DFT results

gas-phase reaction MnCp(CO)2(CNMe) → MnCp(CO)2 + CNMe, CNMe: methyl isocyanide by ωB97M-V//PBE0-D3(BJ) (remark: this method missed its lab check; unsure, as CCSD(T) disagrees; a ground state's spin is unsure) -> bond dissociation enthalpy at 298 K 175.3 kJ mol⁻¹, G(products) − G(reactants) at 298 K and 1 bar 124 kJ mol⁻¹, G(products) − G(reactants) at 500 K and 1 bar 86 kJ mol⁻¹, G(products) − G(reactants) at 700 K and 1 bar 49 kJ mol⁻¹
gas-phase reaction PH2Br → PH2 + Br by CCSD(T)//PBE0-D3(BJ) -> bond dissociation enthalpy at 298 K 262.1 kJ mol⁻¹
the gas-phase reaction ZnCl(NiPr2) → ZnCl + NiPr2 by r2SCAN-D4//PBE0-D3(BJ) (remark: not checked against measurements) -> bond dissociation enthalpy at 298 K 274.5 kJ mol⁻¹
gas-phase reaction WO2Br2 → WO2Br + Br by PBE0-D3(BJ) -> bond dissociation enthalpy at 298 K 381.9 kJ mol⁻¹, reaction entropy ΔS_r (298 K, 1 bar) 150 J/(mol K)
gas-phase reaction SnF4(C2H4) → SnF4 + C2H4 by CCSD(T)//PBE0-D3(BJ) (remark: not checked against measurements; a ligand is only loosely held) -> bond dissociation enthalpy at 298 K 28.5 kJ mol⁻¹
the gas-phase reaction Ge(SH)4 → Ge(SH)3 + SH by PBE0-D3(BJ) (remark: not checked against measurements) -> bond dissociation enthalpy at 298 K 295.5 kJ mol⁻¹, reaction entropy ΔS_r (298 K, 1 bar) 158 J/(mol K)
gas-phase reaction ZrF3Cl → ZrF2Cl + F by CCSD(T)//PBE0-D3(BJ) (remark: not checked against measurements) -> bond dissociation enthalpy at 298 K 641.9 kJ mol⁻¹
the gas-phase reaction Be(OEt)2 → Be(OEt) + OEt by CCSD(T)//PBE0-D3(BJ) (remark: not checked against measurements) -> bond dissociation enthalpy at 298 K 516.9 kJ mol⁻¹
gas-phase reaction ZrF(OH)3 → ZrF(OH)2 + OH by PBE0-D3(BJ) (remark: not checked against measurements) -> bond dissociation enthalpy at 298 K 511.6 kJ mol⁻¹, reaction entropy ΔS_r (298 K, 1 bar) 145 J/(mol K)
gas-phase reaction In(thd) → In + thd, thd: 2,2,6,6-tetramethyl-3,5-heptanedionato by ωB97M-V//PBE0-D3(BJ) (remark: not checked against measurements; spin-orbit coupling is treated only roughly) -> bond dissociation enthalpy at 298 K 381.4 kJ mol⁻¹, G(products) − G(reactants) at 298 K and 1 bar 335 kJ mol⁻¹, G(products) − G(reactants) at 500 K and 1 bar 302 kJ mol⁻¹, G(products) − G(reactants) at 700 K and 1 bar 270 kJ mol⁻¹
gas-phase reaction MoO2Cl2(C2H4) → MoO2Cl2 + C2H4 by PBE0-D3(BJ) (remark: this method missed its lab check; a ligand is only loosely held) -> bond dissociation enthalpy at 298 K 11.4 kJ mol⁻¹, reaction entropy ΔS_r (298 K, 1 bar) 115 J/(mol K)
gas-phase reaction V(NEt2)4 → V(NEt2)3 + NEt2 by r2SCAN-D4//PBE0-D3(BJ) (remark: not checked against measurements) -> bond dissociation enthalpy at 298 K 287.1 kJ mol⁻¹